Simulation summary

Calculations on the ScCuAl4(116) surface (space group #123) with DFT (r2SCAN) yield a surface energy of 1.25 J/m2.

Calculations on the Mg2InSbTe2(21-30) surface (space group #186) with r2SCAN+rVV10 yield a surface energy of 0.54 J/m2.

With DFT (r2SCAN), we obtain for the HfVMo(100) surface (space group #74) a surface energy of 2.71 J/m2.

With hybrid DFT (HSE06), we obtain for PbS2 (space group P-3m1) a calculated bandgap energy of 0.00 eV.

Calculations on TmYO2Cl2 (space group #156) with hybrid DFT (HSE06) (remark: 4f levels left out) yield a calculated direct gap Eg^dir of 6.29 eV.

Calculations on ytterbium monoxide (YbO) (space group #225) with DFT (r2SCAN) yield a density ρ of 11.56 g/cm^3, an energy above the convex hull of competing phases of -152 meV per atom and a cohesive energy (E_coh) of 5.61 eV atom⁻¹.

With DFT (PBEsol), we obtain for Li2YZr2N4 (space group #166) a B0 of 169 GPa.

When Bi2Te3 (R-3m) is measured, the band gap is 0.15 eV (300 K). With r2SCAN+rVV10, we obtain for bismuth telluride (Bi2Te3) (space group #164) a calculated bandgap energy of 0.86 eV.

Measurements on SnTe3O8 (Ia-3) find a density of 6.04 g/cm³ (cubic, calculated from lattice parameter, X-ray density). Calculations on SnTe3O8 (space group #206) with HSE06+D3 yield a calculated direct gap Eg^dir of 4.93 eV, a density ρ of 6.21 g/cm^3 and an energy above the convex hull of competing phases of -8 meV per atom.

Calculations on Ca6MgNiPt (space group #71) with DFT (r2SCAN) yield a shear modulus of elasticity of 16 GPa and an elastic modulus of 42 GPa.

With DFT (r2SCAN), we obtain for CeBiNSe2 (space group P4/nmm) a formation energy per atom of -1.14 eV atom⁻¹.

Calculations on KMn2FeO6 (space group #162) with r2SCAN+U (remark: the magnetic order is undecided) yield a net magnetization of 0.10 μ_B/atom.

Calculations on Zr2NbC3 (space group #194) (spin-orbit: if heavy) with isotropic Eliashberg theory in r2SCAN yield a Tc from the isotropic Eliashberg equations using r2SCAN with any SOC correction applied of 26.4 K.

Calculations on CuMgVO4(OH) (space group #19) (temperature: 300) with Boltzmann equation in r2SCAN yield a mean relative phonon linewidth at room temperature (r2SCAN) of 5.9 % and a r2SCAN BTE coherent share of κ_lat at room temperature of 39.43 %.

Calculations on ZnBeS2 (space group Cm) with hybrid DFT (HSE06) yield a calculated direct gap Eg^dir of 3.99 eV, a density ρ of 3.39 g/cm^3 and an energy above the convex hull of competing phases of 38 meV per atom.

With DFT (PBEsol), we obtain for Heusler ScPd2Sn (space group Fm-3m) a density ρ of 9.14 g/cm^3, an energy above the convex hull of competing phases of -48 meV per atom and a density of states at the Fermi energy of 0.45 per eV per atom.

With DFT (r2SCAN), we obtain for GaSiCN (space group #160) (temperature: 300) a c-axis κ_lat at room temperature from first-principles Boltzmann transport (r²SCAN) of 130.16 W/(m·K).

With optB86b-vdW, we obtain for KAuBiBr (space group #164) a formation energy per atom of -0.56 eV atom⁻¹.

With DFT (r2SCAN), we obtain for the cubic cesium lithium molybdate(110) surface a surface energy of 0.32 J/m2.

With r2SCAN+rVV10, we obtain for Be4AlSbTe4 (space group #160) a shear modulus of elasticity of 38 GPa and an elastic modulus of 95 GPa.

Calculations on Cu4Au2Be2Te3 (space group #115) with DFT (r2SCAN) yield a mean atomic volume of 18.7 A^3/atom.

With G₀W₀@r2SCAN, we obtain for Ir2Ga3 (space group #116) (start: r²SCAN) a G0W0 electron lifetime at 2 eV of 11.8 fs, a G₀W₀ IMFP for 2 eV electrons of 5.0 nm, a quasihole lifetime at 2 eV from one-shot GW of 4.7 fs, a hole IMFP at 2 eV (G0W0) of 0.6 nm and a G₀W₀ IMFP for 5 eV electrons of 1.9 nm.

Calculations on the Sb3AsO6(010) surface (space group #4) with r2SCAN+rVV10 yield a surface energy of 0.19 J/m2.

With DD-r2SCANH, we obtain for CaAl2CO2 (space group P-3m1) an energy by which the lowest direct gap exceeds the band gap with the DD-r2SCANH functional of 0.91 eV.

Calculations on the Zn3TeS2(110) surface (space group #36) with r2SCAN+rVV10 yield a surface energy of 0.49 J/m2.

With the Boltzmann equation for a metal (on r2SCAN's electron-phonon coupling, with PBEsol's spin-orbit correction), we obtain for La2In2BiSb3 (space group #6) (spin-orbit: if heavy) a phonon-limited electrical resistivity at room temperature (r2SCAN, including any spin-orbit correction) of 46.74 μΩ cm, a ρel-ph (T = 300 K, lowest-resistivity direction) of 31.74 μΩ cm, a maximum-to-minimum directional resistivity ratio of 10.31, an electron mean free path λ at room temperature (r2SCAN, with any SOC correction) of 7.3 nm, an electron transport relaxation time τtr at room temperature (Drude model, r2SCAN, incl. any SOC correction) of 9.3 fs and a ρ(300 K) for 8 nm × 8 nm wire (r2SCAN, SOC-corrected where applicable) of 57.3 μΩ cm.

Calculations on the LiPd2Be13B2(20-21) surface (space group #187) with DFT (r2SCAN) yield a surface energy of 1.90 J/m2.

With DFT (r2SCAN), we obtain for kolymite (Cu7Hg6) a formation energy per atom of 0.16 eV atom⁻¹.

Calculations on a (100) slab of barium gallate (BaGa2O4) (space group #33) with DFT (r2SCAN) (remark: perhaps lowered by a distortion) yield a surface energy of 1.07 J/m2.

With Boltzmann equation in r2SCAN, we obtain for ordered Hf0.5Zr0.5O2 (space group #65) (temperature: 300) a Tr(κL)/3 (r2SCAN, T = 300 K) of 20.1 W/(m·K), a lattice contribution to the thermal conductivity along the least conducting axis at room temperature, calculated by solving the BTE with the r²SCAN functional of 15.40 W/(m·K), a lattice thermal conductivity anisotropy ratio κ_max/κ_min at room temperature (BTE, r2SCAN) of 1.81, an average frequency-normalised phonon linewidth at room temperature (Boltzmann transport, r2SCAN) of 1.73 % and a r2SCAN BTE coherent share of κ_lat at room temperature of 1.56 %.

With r2SCAN+D4, we obtain for Li2CuGaF6 (space group #58) a density ρ of 4.08 g/cm^3 and an energy above the convex hull of competing phases of 91 meV per atom.

With DFT (r2SCAN), we obtain for WGe2 (space group I4/mmm) a B0 of 191 GPa.